Formula; Case; Theory; Remark; Result
orthorhombic perovskite zinc metagermanate; Ga_Ge defect, sublattice concentration 1/8; PBEsol; doubtful: the moment doesn't fit the electron count, so bands are partly filled on this k-mesh; "M_tot per cell 0.786 μ_B; highest spin magnetic moment among all atomic sites 0.046 μ_B"
calcium titanate-type magnesium aluminate; Rh_Al defect, sublattice concentration 1/12; HSE06; -; "calculated maximum gap around the Fermi energy 4.402 eV; calculated energy gap between occupied and unoccupied states 4.402 eV"